monoclinic Li₅NiN₃ in Cm, monoclinic was studied in r2SCAN meta-GGA, where its calculated density equals 2.63 g/cm^3 and its cohesive energy equals 3.30 eV per atom. Within r2SCAN+U, monoclinic SrNiF₅ in C2/m, monoclinic is found to have a calculated density of 4.63 g/cm^3 and an energy relative to the most stable decomposition products of 3 meV/atom. Within r2SCAN meta-GGA, monoclinic EuSiO₂(OH)₂ in C2, monoclinic is found to have a calculated density of 4.49 g/cm^3 and a cohesive energy of 5.19 eV per atom. Within r2SCAN+U, orthorhombic RbKCoO₃ in Cmcm, orthorhombic is found to have a calculated density of 3.80 g/cm^3 and an energy relative to the most stable decomposition products of 91 meV/atom. cubic Mn₂HgPo₄ in Fd3̄m, cubic was studied in r2SCAN meta-GGA, where its calculated density equals 8.36 g/cm^3, its energy relative to the most stable decomposition products equals 24 meV/atom, its cohesive energy equals 2.41 eV per atom and its DOS(E_F) equals 0.44 per eV per atom. Within r2SCAN meta-GGA, RbCaZrF7 in Cmcm is found to have a calculated density of 3.55 g/cm^3, an energy relative to the most stable decomposition products of -1 meV/atom and a cohesive energy of 5.43 eV per atom. Within r2SCAN meta-GGA, trigonal Na₂VS₂F in P3̄m1, trigonal is found to have a calculated density of 3.08 g/cm^3, an energy relative to the most stable decomposition products of 19 meV/atom and a cohesive energy of 4.12 eV per atom. Within DFT (PBE), tetragonal GdPd₂Ge₂ in I4/mmm, tetragonal is found to have a calculated density of 9.08 g/cm^3, an energy relative to the most stable decomposition products of -26 meV/atom, a cohesive energy of 4.52 eV per atom and a DOS(E_F) of 0.61 per eV per atom. Cs2AgAsCl6 in Amm2 was studied in r2SCAN+rVV10, where its calculated density equals 3.78 g/cm^3, its cohesive energy equals 3.02 eV per atom and its DOS(E_F) equals 0.144 per eV per atom. RbSrAs in P4/nmm was studied in r2SCAN+rVV10, where its calculated density equals 3.54 g/cm^3, its energy relative to the most stable decomposition products equals 26 meV/atom and its cohesive energy equals 2.92 eV per atom. orthorhombic LaLu₂Pt₂ in Pnma, orthorhombic was studied in DFT (PBEsol), where its calculated density equals 11.80 g/cm^3 and its DOS(E_F) equals 0.75 per eV per atom. cubic YB₃C₃ in Pm3̄n, cubic was studied in DFT (PBE), where its calculated density equals 4.71 g/cm^3 and its cohesive energy equals 6.71 eV per atom.